DFT results

compound; symmetry; case; functional; remark; result
V_O near the a-Al₂O₃/bixbyite-In₂O₃(001) interface; -; 1.9 Å into the amorphous Al2O3 from interface 2, total charge +1, reaction: H in the O vacancy → the vacancy + H on a nearby anion; HISS + transition-state theory with a kT/h prefactor; "one path at one site in one model; not checked against measurements"; "log10 of the zero-point-corrected forward rate per second (at 125 °C) -18.4; log10 of the zero-point-corrected forward rate per second (at 400 °C) -5.4"
amorphous In-Ga mixed oxide with a molar In-to-Ga ratio of 3:1; -; O atom (bonded to 4 In at 2.07 to 2.60 Å), melt-quench model no. 1, without defects; r2SCAN with semicore states; "such values missed their lab check; a learned potential made the glass"; quadrupole coupling C_Q of ¹⁷O 3.98 MHz
bare W(110); -; "reaction HfCp(NMe2)3 → Hf(C5H5)(NMe2)2* + NMe2* (HfCp(NMe2)3 = (cyclopentadienyl)tris(dimethylamido)hafnium) at a full inhibitor layer of pyridine (bound by pyridine → C5H4N* + ½ H2; 4.7 per nm²), less one molecule per cell,, 1.48 nm² cell, gas at 10 Pa"; transition-state theory on optB88-vdW//r2SCAN+rVV10; "not checked against measurements; a structure isn't fully relaxed; from a constrained structure, not a true saddle; the inhibitors move aside, over an unknown barrier; with estimated vibrations"; log10 of the rate constant of the reaction from the adsorbed state in s⁻¹ (250 °C) -24.2
amorphous In-Ga-Zn oxide (In:Ga:Zn = 3:1:1); -; "O atom (bonded to 2 In and 1 Ga; 3.99 Å from the defect) at interstitial H (charge +1; as a hydroxyl; nearest metals In at 2.5 Å, Ga at 2.6 Å, In at 2.7 Å, In at 2.7 Å and In at 2.8 Å)"; DFT (r2SCAN); "not checked against measurements; a learned potential made the glass; without the cell's charged background, about 0.2 eV higher per unit of positive charge; with the core hole its sign may differ"; "initial-state O 1s binding-energy shift (relative to its element's mean in the defect-free film) 0.34 eV; initial-state O 1s binding-energy shift (relative to the same atom without the defect) 0.14 eV"
Al on Hf's site in a stack of amorphous HfO2 and amorphous SiO2 between TiN(001) electrodes with 1.7 more O per nm²; -; 11.1 Å from the electrode's outer plane at interface 1 (with the amorphous HfO2) and 1.1 Å from the boundary between the oxides, in the amorphous HfO2, at a site bonded to 6 O, 8.6×10¹³ per cm²; hybrid DFT (HSE06); "one site in one model; includes a wider rearrangement of the stack; a lone defect's would differ; a hybrid's energy for a metal is a doubtful reference; not checked against measurements"; formation energy at the electrode's Fermi level (against fcc Al and hcp Hf) 0.40 eV
α-quartz silica; P3₂21; (Al_Si–V_O) defect complex, charge +1, atom: O with 1 Si at 1.61 Å and 1 Al at 1.68 Å, 1.7 Å from the defect; r2SCAN ΔSCF; "such values missed their lab check; an unsure alignment"; "core-level O 1s binding-energy shift (relative to the perfect crystal) -0.02 eV; initial-state part of the O 1s shift (relative to the perfect crystal) 0.07 eV"
gaseous RuMe(CO)2; -; name: dicarbonyl(methyl)ruthenium; PBE0-D3(BJ)//ωB97X-D3(BJ); not checked against measurements; "vertical ionization energy 8.72 eV; adiabatic ionization energy 7.20 eV; vertical electron affinity 1.58 eV; adiabatic electron affinity 1.87 eV; anion vertical detachment energy 2.11 eV"
B4 zinc oxide; -; (Cu_Zn–Hᵢ) defect complex, ground-state configuration in each charge state; hybrid DFT (HSE06); not checked against measurements; "relaxation volume (charge +1, Fermi level at the valence band top) 8.1 Å³; relaxation volume (charge +1, Fermi level at the conduction band bottom) 10.7 Å³; slope of the formation energy with tensile biaxial strain in the (001) plane (charge +1, Fermi level at the valence band top) -152 meV/%; slope of the formation energy with tensile strain under uniaxial stress along [100] (charge +1, Fermi level at the valence band top, minimum over orientations) -44 meV/%; slope of the formation energy with tensile strain under uniaxial stress along [100] (charge +1, Fermi level at the valence band top, maximum over orientations) -41 meV/%"
O-precovered Mo(110) (0.5 ML, 3-fold hollows, 2×1 overlayer); -; reaction H2S → SH* + H* (dissociative adsorption), 1.12 nm² supercell; transition-state theory on r2SCAN+rVV10; this method missed its lab check on barriers; "log10 of the rate constant of crossing the barrier in s⁻¹ (from the adsorbed state, 100 °C) 10.9; log10 of the rate constant of crossing the barrier in s⁻¹ (from the adsorbed state, 200 °C) 11.2; log10 of the rate constant of crossing the barrier in s⁻¹ (from the adsorbed state, 300 °C) 11.5; log10 of the rate constant of crossing the barrier in s⁻¹ (from the adsorbed state, 400 °C) 11.6"
ZrNiGa; P-62m; r2SCAN structure; r2SCAN + SOC + Boltzmann transport with a constant mean free path; "the same calculation in r2SCAN missed its lab check; so anisotropic that a polycrystal's value can lie far from the mean; numerically unsure, as it hardly conducts in one direction"; "ordinary weak-field Hall coefficient at 295 K (negative if electron-like) (field along a) -0.567 ×10⁻¹⁰ m³/C; ordinary weak-field Hall coefficient at 295 K (negative if electron-like) (field along c) 47.8 ×10⁻¹⁰ m³/C; ordinary weak-field Hall coefficient at 295 K (negative if electron-like) (averaged over directions) 15.6 ×10⁻¹⁰ m³/C"
cubic RhAl (rhodium aluminide); Pm3̄m; V_Al; RPBE + defect scattering theory; "not checked against measurements; may not be converged with the cell's size"; residual resistivity in the dilute limit 4.57 μΩ cm per at.%
gaseous In(NMe2)3; -; name: tris(dimethylamido)indium; ωB97X-D3(BJ); -; "Hirshfeld charge on the In atom 0.66 e; Hirshfeld charge on each dimethylamido ligand -0.22 e"
hexagonal Co (cobalt); P6₃/mmc; non-close-packed step running along [11̄00] on the (0001) surface, unreconstructed monatomic steps, vicinal (112̄6) surface, terrace width 3.7 Å, averaged over the two alternating steps; DFT-PBEsol; the same calculation in r2SCAN+rVV10 missed its lab check; "step formation energy per period 914 meV; step formation energy per length 215.0 meV/Å"
Al₂O₃/GaN(0001) interface with a nearby oxygen vacancy; -; interface 1, GaN (0001) (Ga face)/amorphous Al₂O₃, d = 3.1 Å into the Al₂O₃, site bonded to 3 Al atoms, Fermi level at the VBM of GaN, against O₂ molecules; hybrid DFT (HSE06); "one site in one model; not checked against measurements"; "formation energy (charge +1) 3.67 eV; formation energy (charge 0) 6.13 eV"
antipolar orthorhombic (Pbca) ZrO2 with Lu on 3.12% of the cation sites and Nb on 3.12% of the cation sites; -; stress-free, one quasi-random Zr30LuNbO64 cell; r2SCAN+rVV10; -; "effective coordination number of O 3.4; mean bond length of O 2.145 Å"
TaBr₂* → TaBr* + Br* on the Al-terminated Al₃Ta(110) surface; -; -; harmonic transition-state theory on RPBE//rev-vdW-DF2; -; "log10 of the forward rate constant in s⁻¹ (200 °C) 5.8; log10 of the forward rate constant in s⁻¹ (300 °C) 6.9; log10 of the forward rate constant in s⁻¹ (400 °C) 7.7; log10 of the backward rate constant in s⁻¹ (300 °C, per site at unit coverages) 9.2"
Ge dangling bond backed by two Si and one Ge near the interface of SiO₂ on relaxed Si₀.₂₅Ge₀.₇₅(001); -; 1.4 Å into the Si0.25Ge0.75 from interface 1, total charge +1, reaction: Ge-H + H in a bond of the channel → bare Ge + H2; DFT (r2SCAN); "one path at one site in one model; the same calculation in HSE06 missed its lab check"; "energy of the transition state relative to the neutral dangling bond alone, H2 in the gas and a hole at the valence edge of Si0.25Ge0.75 1.26 eV; energy of the final state relative to the neutral dangling bond alone, H2 in the gas and a hole at the valence edge of Si0.25Ge0.75 0.38 eV"
otherwise H-covered Si(001)-2×1 with rebonded SB steps; -; reaction SiHCl3(g) → SiCl3* + H* (dissociative adsorption) at two neighbouring rebonded atoms at a step's foot (bare Si and bare Si), 4.73 nm² cell; RPBE//r2SCAN+rVV10; r2SCAN+rVV10 missed its lab check on barriers; "activation barrier (from the adsorbed state) 0.04 eV; transition-state energy (relative to the separated reactants) 0.22 eV; reverse barrier 2.18 eV; overall barrier (largest rise from any state to a later one) 0.22 eV"
4H-silicon carbide; P6₃mc; Hᵢ, total magnetic moment 0 μB for q = +1 and 1 μB for q = 0; hybrid DFT (HSE06); "one charge is never the lowest (negative U); one vibration describes it poorly; from an extrapolated curve; such values missed their lab check"; Huang Rhys factor (charge 0, from the geometry of charge +1) 18
cubic calcium fluoride; -; Hᵢ, ground-state configuration in each charge state; hybrid DFT (HSE06); not checked against measurements; isotropic principal value of the elastic dipole (positive if it expands the crystal) (charge -1, Fermi level at the valence band top) 4.5 eV
gaseous In(C11H24N3)3 (C11H24N3 has SMILES CCN(CC)C(=NC(C)C)[N-]C(C)C); -; from the crystal with space group C2/c, 2 formula units per primitive cell; rev-vdW-DF2; -; "dipole moment 0.04 D; mean In-N bond length 2.287 Å"
free-standing (110) slab of tetragonal (P42/nmc) Hf₀.₅Zr₀.₅O₂ with 8 cation layers; -; indices based on a 3.6 × 3.6 × 5.2 Å unit cell, alternating Hf/Zr layers, 2 substitution(s) of 2 F for one O per 26 Å² on each side; r2SCAN+rVV10; "the same calculation in HSE06 missed its lab check; it may have no barrier to the lower form; only metastable; the k-mesh can miss a band edge"; "ionisation energy (from the bulk band edge, face with the higher vacuum level) 8.27 eV; ionisation energy (from the bulk band edge, face with the lower vacuum level) 8.20 eV"
a-In–Ga–Zn–O with cation ratio In:Ga:Zn = 5:1:6; -; "In atom (bonded to 6 O; 3.93 Å from the defect) at an O vacancy holding two H (charge 0; as two H on metals; the missing O was bonded to 2 In and 1 Ga; nearest metals Ga at 1.8 Å, In at 2.1 Å, Zn at 3.0 Å, In at 3.2 Å and Zn at 3.4 Å)"; HSE06 on r2SCAN geometries; "such values missed their lab check, which had only other elements; a learned potential made the glass; includes a lasting rearrangement of the glass"; quadrupole coupling C_Q of ¹¹⁵In -182 MHz
amorphous Ga-Zn oxide (Ga:Zn = 1:5); -; "Zn atom (bonded to 4 O; 3.82 Å from the defect) at interstitial H (charge -1; as a hydroxyl; nearest metals Zn at 2.5 Å, Zn at 2.6 Å, Zn at 2.7 Å, Zn at 3.0 Å and Zn at 3.0 Å)"; LAK on r2SCAN geometries; "such values missed their lab check; a learned potential made the glass; it may ionize in a larger cell; metals trap two of the electrons, and in HSE06 such forms are almost never as stable as charge +1"; quadrupole coupling C_Q of ⁶⁷Zn 30.0 MHz